Computed values

PBEsol on r²SCAN geometries gives the recoil ejection of HfF from the surface of fluorinated monoclinic HfO2(001), with 7.6 bridging F per nm², then modified (added HF: 0.9 per nm²) (collective outward-normal kick to HfF, 4 Hf-O and 2 Hf-F surface bonds, Hf 1.74 Å below the highest atom, 1.06 nm² cell, 0 K) (remark: not checked against measurements) a frozen-atom removal energy (to take neutral HfF far away with every atom frozen) of 20.27 eV. HSE06 on r²SCAN geometries predicts that an O atom (bonded to 3 In; 3.50 Å from the defect) at an O vacancy with one H 4.4 Å away (charge -1; as H on metal; the missing O was bonded to 2 In and 2 Zn; the metals nearest to the vacant site are In at 1.8 Å, In at 2.0 Å, Zn at 2.2 Å, Zn at 3.2 Å and In at 3.5 Å) in amorphous In-Zn mixed oxide with a molar In-to-Zn ratio of 2:1 (remark: such values missed their lab check; a learned potential made the glass; the structure isn't a minimum in HSE06; it may ionize in a larger cell; metals trap two of the electrons, and in HSE06 such forms are almost never as stable as charge +1) has a quadrupole coupling C_Q of ¹⁷O of 5.21 MHz. rev-vdW-DF2 predicts that the transition state for diffusion of F into the Al-terminated NiAl(100) surface (1.5 F atoms/nm², between its most stable site up to 2.15 Å deep and that 2.15 to 4.3 Å deep) has a height of F above the clean surface's top atoms of -3.81 Å, a distance from F to the nearest Al of 1.81 Å, a distance from F to the nearest Ni of 2.04 Å and a Bader charge of F of -1.01 e. HISS gives Na on In's site in bixbyite In2O3 (Ia-3) (on the In site with 6 O neighbours at a mean 2.18 Å, net spin 1 μB at charge -1 and 0 μB at charge -2) (remark: one charge is never the lowest (negative U)) a mass-weighted displacement ΔQ between the charge states (-1/-2) of 3.36 amu^½ Å and a largest displacement of an atom between the charge states (-1/-2) of 0.19 Å. r²SCAN+rVV10 gives the ligand transfer F* + SiCl(CH3)3 → Cl* + SiF(CH3)3, which hands Cl to a top Al atom (originally bonded to 2 O and 2 F) on amorphous Al2O3 with 7.2×10¹⁴ F atoms/cm² (surface unit cell of 1.11 nm²) (remark: this method missed its lab check on barriers; one patch of a glass that a learned potential made; the barrier may be largely the molecule's release from another site; the surface is metastable, as it has a lower form) an activation barrier (from the adsorbed state) of 0.95 eV, a transition-state energy (relative to the separated reactants) of 0.11 eV and a reverse barrier (from the adsorbed products) of 0.71 eV. r²SCAN gives Be on C's site next to S on C's site in C (Fd-3m) (in its lowest form at each charge) a lowest principal value of the elastic dipole (positive if it expands the crystal) (charge -1, Fermi level at the valence band top) of 25.6 eV, a middle principal value of the elastic dipole (positive if it expands the crystal) (charge -1, Fermi level at the valence band top) of 34.7 eV and a highest principal value of the elastic dipole (positive if it expands the crystal) (charge -1, Fermi level at the valence band top) of 36.7 eV. rev-vdW-DF2//r²SCAN+rVV10 gives EtOH adsorbed on bare Si(111), with adatoms and rest atoms (2×2) (molecularly adsorbed at 0.65 per nm²) (remark: the same calculation in r2SCAN+rVV10 missed its lab check) an adsorption energy (negative if bound) of -0.55 eV. HSE predicts that a Si vacancy near the interface of nitrided SiO2 on Si(110) (8.4 Å into Si from interface 1, 4-fold Si-coordinated site) (remark: one site in one model) has a net spin moment (charge state 0) of 0.00 μB and a shortest distance across the vacancy, Si-Si (charge state 0) of 2.84 Å. RPBE//r²SCAN+rVV10 gives the ligand transfer O* + SO2Cl2 → O-SO2Cl* + Cl*, which hands Cl to a top Y atom (originally bonded to 5 O) on bare bixbyite Y2O3(111) (1.94 nm² cell) (remark: not checked against measurements; a barrierless path may exist; a higher saddle may lie on the way; the saddle covers only a later part of the step; the saddle covers only part of the step) a reverse barrier of 1.32 eV. RPBE//rev-vdW-DF2 gives the reaction Ru(cymene)(tmm)* → Ru(tmm)* + cymene* on Ru(0001) precovered with 10.1 H per nm² (1.59 nm² cell, cymene: p-cymene, tmm: trimethylenemethane) (remark: the search may have missed a lower arrangement of the layer; any barrier to entering the layer is left out; DFT didn't follow the whole path) an energy of the transition state relative to the gas-phase reactant of 2.42 eV. r²SCAN-D4/SMD//B3LYP-D4 gives the aqueous cleavage of the Si-N bond of Si(CH3)(OH)2-NHSiH3 (a cluster model of SiCN) by HF with HCl (3 further explicit waters, etchant at 1 mol/L, its parts already together, associative path) (remark: this method missed its lab check; in ωB97M-V/SMD it lies below a neighboring minimum, so is no barrier from that side) a Gibbs energy of the second transition state relative to the separated reactants (Si-N breaks, 25 °C) of -9.7 kJ/mol. optB88-vdW//rev-vdW-DF2 gives Hf(CH3)2* + H* -> Hf(CH3)* + CH4* on Hf/N-terminated HfN (100) (remark: the same calculation in rev-vdW-DF2 missed its lab check; only an estimate, as no saddle converged) an activation barrier from the separately adsorbed reactants of 1.32 eV. r²SCAN with half a core hole gives an O atom (neighbours Ga at 1.84 Å (which has 5 O), Ga at 1.96 Å (5 O), Ga at 1.98 Å (5 O), Ga at 2.21 Å (5 O)) in amorphous In-Ga mixed oxide with a molar In-to-Ga ratio of 1:5 (quenched structure 8, no defects, broadening of 1 eV, energy axis shifted so the ZnO peak matches experiment) (remark: not checked against measurements; a learned potential made the glass) a peak cross-section of the O K-edge absorption (1st of 3 peaks) of 0.96 Mb, a peak cross-section of the O K-edge absorption (2nd of 3 peaks) of 1.01 Mb and a peak cross-section of the O K-edge absorption (3rd of 3 peaks) of 0.96 Mb. BEEF-vdW on rev-vdW-DF2 geometries gives an ordered monolayer of the thiol C6HF5S (R-SH → RS* + ½ H2, R = pentafluorophenyl) on clean Ir(111) (coverage 2.62 molecules nm⁻², 1 per surface cell) (remark: this kind of calculation missed its lab check; such changes were mostly too negative; a ring has leant over, and binds through its carbons) a change in work function on coating of -0.06 eV. LAK on r²SCAN geometries predicts that an O atom (bonded to 2 Ga and 1 Zn; 3.39 Å from the defect) at an O vacancy holding two H (charge 0; as two H on metals; the missing O was bonded to 3 Ga; nearest metals Ga at 1.7 Å, Ga at 1.9 Å, Ga at 2.3 Å, Ga at 3.3 Å and Ga at 3.4 Å) in amorphous Ga-Zn mixed oxide with a molar Ga-to-Zn ratio of 5:1 (remark: such values missed their lab check; a learned potential made the glass) has a quadrupole coupling C_Q of ¹⁷O of 5.42 MHz. r²SCAN gives an O atom (bonded to 1 In and 2 Zn; 2.97 Å from the defect) at an O vacancy (charge 0; the missing O was bonded to 2 In and 1 Ga; nearest metals In at 1.3 Å, In at 1.9 Å, Ga at 2.6 Å, Zn at 3.1 Å and In at 3.9 Å) in amorphous In-Ga-Zn oxide (In:Ga:Zn = 4:1:1) (remark: such values missed their lab check; a learned potential made the glass) a quadrupole coupling C_Q of ¹⁷O of 4.83 MHz and a field-gradient asymmetry η of 0.40. DD-PBE0 on HSE06 geometries predicts that the complex formed by vanadium substituting for Si and a vacancy on the C sublattice in 4H-SiC (4H polytype, charge +2, spin 1/2, on the hexagonal site of C and the quasi-cubic site of Si, about Cs symmetry, nucleus: Si with 4 C at 1.88 to 1.91 Å, 3.31 Å from the atom with the most spin) (remark: the isotropic part lacks core polarization) has an isotropic ²⁹Si hyperfine coupling a of -27.7 MHz and an axial ²⁹Si hyperfine coupling b (A∥ = a + 2b) of -2.02 MHz. HSE gives near-interface Al_Ga plus F in an a-HfO2/a-InGaZnO4 stack (at a depth of 2.9 Å in amorphous InGaZnO4 from interface 1) (remark: one site in one model; its depth differs with its charge) a net spin moment (charge state -1) of 0.00 μB. PBE0-D3(BJ)/SMD//B3LYP-D4 with 12 explicit outer waters gives the aqueous equilibrium [Cr(C6H6O7)(H2O)4]⁺ ⇌ [Cr(C6H5O7)(H2O)3] + H2O + H⁺ (ligand, in any protonation state: citrate) (remark: the same calculation in ωB97M-V/SMD missed its lab check; the method's mean absolute error on like measurements is 2.2 log units) a pKa at 25 °C of -1.9. transition-state theory with Eckart tunneling on ωB97M-V//ωB97X-D3(BJ) predicts that the silyl-transfer reaction SiF4 + SiHCl3 → SiCl3SiF3 + HF in the gas phase (remark: not checked against measurements) has a log10 of the reaction probability per collision (100 °C, high-pressure limit) of -47.8, a log10 of the reaction probability per collision (200 °C, high-pressure limit) of -38.7, a log10 of the reaction probability per collision (300 °C, high-pressure limit) of -32.8 and a log10 of the reaction probability per collision (400 °C, high-pressure limit) of -28.6. optB88-vdW//rev-vdW-DF2 gives SiHI2 adsorbed on the Si-terminated (111) face of NiSi2 after preadsorption of 5.2 CH2CHCH2 species per nm² (1.15 nm² surface supercell) (remark: the same calculation in rev-vdW-DF2 missed its lab check on clean surfaces; the layer rearranges into a higher form than its reference, and a lower one may exist; the layer has a lower arrangement that the search missed; the search may have missed a lower arrangement of the layer) a formation energy (against HI(g), SiH4(g) and H2(g)) of -1.20 eV and a change in adsorption energy from the clean surface (positive if weaker) of 1.38 eV. HSE gives O in an interstitial position in Zn4SeS3 (P-43m) (chemically ordered alloy, elemental reservoirs (Δμ_i = 0 for all species)) (remark: a lower state may be missing; not checked against measurements) a formation energy with Fermi level in mid gap of 0.29 eV, a most stable charge with Fermi level in mid gap of 0.00 e, a formation energy with Fermi level at valence band top (charge +2) of -0.13 eV, a formation energy with Fermi level at valence band top (charge +1) of -0.03 eV, a formation energy with Fermi level at valence band top (charge 0) of 0.29 eV and a formation energy with Fermi level at valence band top (charge -2) of 4.08 eV. rev-vdW-DF2 on r²SCAN+rVV10 geometries gives the reaction Hf-O + HCl → Hf-Cl + H-O of one molecule with one Hf-O bond in amorphous HfAl2O5 network (one typical reaction site, bond length 2.11 Å, first shell of the attacked Hf: 7 O, of the leaving O: 2 Al and 1 Hf at 100° and 101° to the bond) (remark: the same calculation in r2SCAN+rVV10 missed its lab check on reaction energies; a learned potential made the glass; other bonds change too; the search is unsure in glasses with a metal; the molecule falls apart with no barrier; the attacked bond doesn't fully break) a reaction energy (from the free gas and the empty glass, negative if favourable) of 1.97 eV. RPBE//rev-vdW-DF2 predicts that HCl* → Cl* + H* on Al/Ru-terminated RuAl(110) (remark: the saddle is mainly another motion than the bond's breaking) has an activation barrier from the adsorbed reactant of 0.02 eV and an energy of the transition state relative to the gas-phase reactant of 0.03 eV.